Ti4InN2S in P-6m2 (ε_biax = +1.2% in the (11-20) plane) was studied in DFT (r2SCAN), where its lattice constant a equals 3.155 Å, its lattice constant c equals 12.63 Å, its density equals 5.644 g/cm³, its mean distance to the nearest neighbour equals 2.264 Å, its shortest distance from Ti to its first shell of neighbours equals 2.082 Å and its longest distance from Ti to its first shell of neighbours equals 2.154 Å.
Co2Pt in Cmcm (moments aligned in the same direction) was studied in DFT-LDA, where its magnetic moment equals 1.23 μB per atom.
TiSnPt2S8 in C2/m (+0.8% strain applied along the [001] axis) was studied in DFT (PBEsol), where its energy relative to the unstrained cell equals 0.235 meV/atom and its uniaxial stress, positive in tension equals 0.540 GPa.
ordered GaSe0.25S0.75 in C2/m (C2/m atomic arrangement with 50% mixed pairs) was studied in HSE06+D3, where its energy relative to the Cm order equals -1.800 meV/atom.
Within DFT (PBEsol), Y2SbTe in Fd-3m is found to have a formation energy of -1.33 eV per atom.
NaBa2O6At in Fm-3m (-3.6% strain applied along the [001] axis) was studied in PET-MAD-S 1.6 (machine-learned potential), where its energy relative to the unstrained cell equals 10.20 meV/atom and its uniaxial stress, positive in tension equals -6.345 GPa.
Within DFT (PBEsol), V4Pd5Pt3 in C2 ((001) plane strained biaxially by +4.5%, remaining dimensions unchanged) is found to have a density of states within about 0.4 eV of the Fermi level of 0.908 states/eV per atom, an energy relative to the unstrained cell of 80.17 meV/atom and a mean in-plane stress, positive in tension of 18.27 GPa.
Within MACE-MPA-0 (machine-learned potential), TiNiSi-type MnCoSi (-1% strain applied along the [010] axis) is found to have an energy relative to the unstrained cell of 0.404 meV/atom and a uniaxial stress, positive in tension of -1.064 GPa.
Within DFT (PBEsol), Ba2Zr2S5 in P4/mmm is found to have a density of states within about 0.2 eV of the Fermi level of 0.406 states/eV per atom, a shear modulus (Hill average) of 31.71 GPa, a Young's modulus (Hill average) of 81.73 GPa, an elastic constant C11 of 169.4 GPa, an elastic constant C12 of 59.92 GPa and an elastic constant C13 of 28.80 GPa.
Within HISS, Ba3Ga2Ge2 in Immm is found to have a calculated band gap of 0.00 eV.
AgMnI4 in C2 was studied in MACE-MPA-0 (machine-learned potential) (remark: not the ground state), where its bulk modulus equals 6 GPa.
Within DFT (r2SCAN), FeRu5Si4 in P4/mmm (remark: not the ground state) is found to have a volume of 12.5 Å³ per atom.
Ba4CdO5 in I4/m was studied in MACE-MPA-0 (machine-learned potential), where its formation energy equals -2.27 eV per atom.
Within PBEsol+SOC, YAuZn2Ge in I4mm is found to have a calculated band gap of 0.00 eV.
Within DFT (r2SCAN), Rb2AgTlF6 in C2/m (-1% strain applied along the [100] axis) is found to have a volume of 18.1 Å³ per atom.
RbCdInI4Br2 in C2 (ε_biax = +1.5% in the (001) plane) was studied in rev-vdW-DF2, where its calculated band gap equals 1.81 eV.
Within DFT-LDA, Y2STeH2 in P-3m1 is found to have a formation energy of -1.51 eV per atom.
BaPbSc4O8 in F-43m was studied in DFT (r2SCAN), where its electron effective mass equals 1.03 electron masses.
MgZn5O6 in C222 (+0.8% biaxial strain in the (010) plane) was studied in DFT (r2SCAN), where its volume equals 11.9 Å³ per atom.
Within DFT-LDA, C26H34N4 in P-1 (at 3 GPa) is found to have a calculated band gap of 1.38 eV.
Zn4S2SeTe in P4/mmm was studied in DFT (PBEsol), where its calculated band gap equals 0.00 eV.
Within PET-OMat-S+D3(BJ) (machine-learned potential), Li4NCl in R-3m (-1.5% biaxial strain in the (10-10) plane) is found to have a volume of 11.5 Å³ per atom.
Cu4Sn in R-3m was studied in DFT (r2SCAN), where its bulk modulus equals 107 GPa.
Within DFT (PBEsol), Cs6BiSbSe6 in R3m is found to have an electron effective mass of 0.54 electron masses.
Within DFT (r2SCAN), Zr2FeRh in Cmmm is found to have a lattice constant a of 6.505 Å, a lattice constant b of 12.93 Å, a lattice constant c of 3.249 Å, a density of 8.293 g/cm³, a mean distance to the nearest neighbour of 2.794 Å and a shortest distance from Rh to another atom of 2.819 Å.
3C-silicon carbide in F-43m ((111) plane strained biaxially by +2%, remaining dimensions unchanged) was studied in GFN1-xTB (tight binding), where its electron effective mass equals 0.44 electron masses. Measurements on unstrained SiC (3C, F-43m) find an electron mass of 0.32 m_e (conductivity).
Ba3SrCo2O9 in P-3m1 (same cell size and shape as Ba3SrIr2O9) was studied in DFT (r2SCAN), where its magnetic moment equals 0.27 μB per atom.
Hf2TlC in P63/mmc (-3% strain applied along the [0001] axis) was studied in HSE12s, where its calculated band gap equals 0.00 eV.
calcium tetraborate in Cmcm ((001) plane strained biaxially by +3.6%, remaining dimensions unchanged) was studied in DD-r2SCANH, where its calculated smallest direct gap equals 10.07 eV.
Au4Zn in I4/mmm was studied in DFT (PBEsol), where its formation energy equals -0.10 eV per atom.
Within DFT (PBEsol), Zn2GeVAs4 in I-42m (remark: not the ground state) is found to have a magnetic moment of 0.12 μB per atom.
Pb4SSe2Te in P2/m was studied in hybrid DFT (HSE06), where its volume equals 30.0 Å³ per atom.